Simulation summary

B2 CoAl (Pm-3m) by DFT (PBEsol) → density ρ 6.344 g/cm3, ⟨dNN⟩ 2.444 Å, unit-cell edge length a 2.823 Å, Al-site bond length averaged over the 8 nearest neighbours 2.444 Å; vs experiment: density = 6.14 g/cm³ (B2, from lattice parameters), a = 2.88 Å (β, B2, CsCl type, phase in Co-Al-W alloys)
LuInN2 (P4/mmm) by vdW-DF-cx → DOS within ~0.2 eV of EF 0.044 states/eV per atom
ZrVN2 (P-6m2) by MACE-MPA-0 (machine-learned potential) → second-order elastic constant C44 93.66 GPa, Poisson's ratio from the Hill-averaged bulk and shear moduli 0.270, speed of sound (longitudinal, polycrystalline) 7.369 km s⁻¹, aggregate shear-wave velocity VS 4.134 km s⁻¹, Debye temperature (elastic) 628.3 K
elpasolite (K2NaAlF6), +3% biaxial strain in (110), no Poisson relaxation by HSE06@PBE → calculated electronic band gap 9.00 eV
LaSb5O12 (R-3m), +2.4% biaxial strain in (0001), no Poisson relaxation by DFT (PBEsol) → strain energy 12.49 meV/atom, mean in-plane stress σ∥ (positive = tensile) 5.689 GPa
PbSiAs2 (R3m), +1.5% biaxial strain in (0001), no Poisson relaxation by PBE+D3(BJ) → frequency of the lowest Γ-point optical mode (negative values denote imaginary frequencies) 42.97 cm⁻¹
HfTi2N3 (P2_1/m) by r2SCAN+SOC → DOS within ~0.4 eV of EF 0.384 states/eV per atom, total energy with respect to the P2/m-ordered phase -7.013 meV/atom
ordered Ta0.5Nb0.5VN2 (Pmm2), (001) in-plane biaxial strain of +2% by PBE+SOC → DOS within ~0.2 eV of EF 0.107 states/eV per atom
TiWRu2 (P4/mmm) by DFT (PBEsol) → DOS within ~0.2 eV of EF 0.737 states/eV per atom, ⟨vF⟩ 4.369 10⁵ m/s
CsBa2AsCl2 (P-6m2) by DFT (PBEsol) (remark: doubtful) → hole effective mass (harmonic mean over directions) 1.301 mₑ
MgZnO2 (P-3m1), +2.4% uniaxial strain along [11-20], other dimensions held by r2SCAN meta-GGA → hole effective mass (harmonic mean over directions) 1.335 mₑ, strain energy 5.309 meV/atom, longitudinal stress in uniaxial tension (+) or compression (−) 7.264 GPa
SiAl2 (P-3m1) by SevenNet-l3i5 (machine-learned potential) → frequency of the lowest Γ-point optical mode (negative values denote imaginary frequencies) 75.30 cm⁻¹
ZrSi2 (Cmcm), (001) in-plane biaxial strain of +1% by vdW-DF2 → DOS within ~0.2 eV of EF 0.300 states/eV per atom, strain energy 2.234 meV/atom, mean in-plane stress σ∥ (positive = tensile) 1.921 GPa
Ge3Sn3N8 (Pm), -1% uniaxial strain along [001] by DFT (PBE) → unit-cell edge length a 8.503 Å, b 3.286 Å, unit cell dimension c 8.454 Å, density ρ 5.501 g/cm3, ⟨dNN⟩ 1.913 Å, shortest N–neighbor distance in the first coordination shell 1.852 Å
SrCaCo2O5 (Pmmm), (001) in-plane biaxial strain of -1.6% by DFT (PBEsol) → total magnetic moment per atom 0.55 μ_B/atom
Mg5Se2Te3 (Cm) by WC → electron band mass 0.17 mₑ